DFT results

formula & system & method & remark & result \\
\hline
RhCl(PF$_3$)* dissociation into RhCl* and PF$_3$* on the Al/Rh-terminated RhAl(110) surface & - & r2SCAN+rVV10//rev-vdW-DF2 & the same calculation in rev-vdW-DF2 missed its lab check & E$_a$ from the adsorbed reactant 0.80 eV \\
the reaction CH2CHC* → CHCHC* + H* on Al-terminated RuAl(100) & - & r2SCAN+rVV10//rev-vdW-DF2 & the same calculation in rev-vdW-DF2 missed its lab check & E$_a$ from the adsorbed reactant 1.24 eV \\
reaction cyclo[CH(SiH2)CHCHCHCH]* → cyclo[CH(SiH)CHCHCHCH]* + H* on Ni/Si-terminated NiSi(010) (axes b < a < c) & - & r2SCAN+rVV10//rev-vdW-DF2 & the same calculation in rev-vdW-DF2 missed its lab check & E$_a$ from the adsorbed reactant 0.25 eV \\
reaction Ru(dmbd)(CO)3* → Ru(dmbd)(CO)2* + CO* on Ru(0001) precovered with 3.8 NH per nm² & 1.59 nm² cell, dmbd: 2,3-dimethylbutadiene & r2SCAN+rVV10//rev-vdW-DF2 & the same calculation in rev-vdW-DF2 missed its lab check on clean surfaces' barriers & E$_a$ from the adsorbed reactant 0.29 eV; energy of the activated complex relative to the reactant in the gas phase -3.43 eV \\
the reaction CH2C* → CH2* + C* on Si-terminated C54-TiSi2(111) & - & RPBE//rev-vdW-DF2 & - & E$_a$ from the adsorbed reactant 1.29 eV \\
reaction Rh(acac)(cod)* → Rh(acac)* + cod* on Rh(111) precovered with 3.8 NH per nm² & 1.57 nm² cell, acac: acetylacetonate, cod: 1,5-cyclooctadiene & optB88-vdW//rev-vdW-DF2 & the same calculation in rev-vdW-DF2 missed its lab check on clean surfaces' barriers; DFT didn't follow the whole path & E$_a$ from the adsorbed reactant 2.07 eV; energy of the activated complex relative to the reactant in the gas phase 0.04 eV \\
dissociation of adsorbed CH$_2$CHCH into adsorbed CHCHCH and an adsorbed H atom on Si-terminated MnP-type RhSi(011) (axes b < a < c) & - & rev-vdW-DF2 & this method missed its lab check & E$_a$ from the adsorbed reactant 0.70 eV \\
the reaction SiCl2OH* → SiClOH* + Cl* on Si-terminated hexagonal MoSi2(10-11) & - & rev-vdW-DF2 & this method missed its lab check & E$_a$ from the adsorbed reactant 0.42 eV \\
elementary step CH$_2$C(C)CH$_2$* + * → CH$_2$CC* + CH$_2$* on Al-terminated Al$_3$Ta(110) & - & optB88-vdW//rev-vdW-DF2 & the same calculation in rev-vdW-DF2 missed its lab check & E$_a$ from the adsorbed reactant 1.48 eV \\
the reaction cyclo[C(CH2CH3)(SiI3)CHCHCHCH]* → cyclo[C(CH2CH3)(SiI2)CHCHCHCH]* + I* on Si-terminated NiSi2(111) & - & optB88-vdW//rev-vdW-DF2 & the same calculation in rev-vdW-DF2 missed its lab check; the barrier may be too low, as DFT didn't follow the whole path & E$_a$ from the adsorbed reactant 0.76 eV; energy of the activated complex relative to the reactant in the gas phase -0.47 eV \\
bond scission of adsorbed AlH$_2$Cl that gives AlHCl* and H* on iridium (111) & - & r2SCAN+rVV10//rev-vdW-DF2 & the same calculation in rev-vdW-DF2 missed its lab check; a bond is so stretched that an adsorbate may be little more than its pieces & E$_a$ from the adsorbed reactant 0.18 eV \\
the reaction AlH3F* → AlH3* + F* on Al-terminated Al3Ti(110) & - & optB88-vdW//rev-vdW-DF2 & the same calculation in rev-vdW-DF2 missed its lab check & E$_a$ from the adsorbed reactant 0.40 eV \\
the reaction Al(dmap)(CH3)* → Al(CH3)* + dmap* on Al-terminated θ-CuAl2(001) & dmap: 1-dimethylamino-2-propoxide & rev-vdW-DF2 & this method missed its lab check; the surface itself rearranges & E$_a$ from the adsorbed reactant 0.88 eV \\
SiH(a) → H(a) + Si(a) dissociation step on the Mo(110) facet & - & RPBE//rev-vdW-DF2 & - & E$_a$ from the adsorbed reactant 0.41 eV \\
BHOC(CH$_3$)(CHC(CH$_3$)(O))(ads) → BOC(CH$_3$)(CHC(CH$_3$)(O))(ads) + H(ads) on Cu(111) & - & RPBE//rev-vdW-DF2 & - & E$_a$ from the adsorbed reactant 0.18 eV \\
conversion of adsorbed MoO$_2$(NH) to adsorbed MoO(OH)N on Mo/N-terminated β-Mo$_2$N(001) & - & RPBE//rev-vdW-DF2 & - & E$_a$ from the adsorbed reactant 1.80 eV \\
reaction cyclo[CH2CH2CH2CH2CH]* → cyclo[CH2CH2CH2CHCH]* + H* on Si-terminated ZrSi2(021) (axes c < a < b) & - & rev-vdW-DF2 & this method missed its lab check & E$_a$ from the adsorbed reactant 1.42 eV \\
cleavage of CHCHC* into CHC* and CH* on IrSi(011) terminated by Si (axis convention b < a < c) & - & optB88-vdW//rev-vdW-DF2 & the same calculation in rev-vdW-DF2 missed its lab check; the barrier may be far too high, as the path may not begin at the reactant's lowest pose & E$_a$ from the adsorbed reactant 1.86 eV \\
dissociation of adsorbed Ir(CH$_2$CHCH$_2$)$_2$ into adsorbed Ir(CH$_2$CHCH$_2$)(CH$_2$CHCH) and H on the Al/Ir-terminated IrAl(110) surface & - & rev-vdW-DF2 & this method missed its lab check; a bond is so stretched that an adsorbate may be little more than its pieces & E$_a$ from the adsorbed reactant 0.08 eV \\
elementary step Al(Me-amd)(CH$_3$)$_2$* → Al(CH$_3$)$_2$* + Me-amd* on the Al/Ni-terminated NiAl (110) facet & Me-amd: N,N'-dimethylacetamidinate & RPBE//rev-vdW-DF2 & the reactant is unbound in this method, so this means little & E$_a$ from the adsorbed reactant 0.30 eV \\
dissociation of adsorbed SiF$_2$N(CH$_3$)$_2$ into adsorbed N(CH$_3$)$_2$ and adsorbed SiF$_2$ on the Ru/Si-terminated (110) surface of CsCl-type RuSi & - & RPBE//rev-vdW-DF2 & - & E$_a$ from the adsorbed reactant 0.95 eV \\
dissociation of adsorbed cyclo[CH(SiCl)CHCHCHCH] into adsorbed Cp and SiCl on Si-terminated PtSi(011) (lattice parameters b < a < c) & - & rev-vdW-DF2 & this method missed its lab check & E$_a$ from the adsorbed reactant 0.73 eV \\
dissociation step *CHCHC → *CHC + *CH on the (111) facet of Ni & - & r2SCAN+rVV10//rev-vdW-DF2 & the same calculation in rev-vdW-DF2 missed its lab check & E$_a$ from the adsorbed reactant 0.89 eV \\
CH$_3$CHC* dissociation to CH$_2$CHC* + H* over Si-terminated HfSi(210) (lattice constants b < c < a) & - & rev-vdW-DF2 & this method missed its lab check & E$_a$ from the adsorbed reactant 0.57 eV \\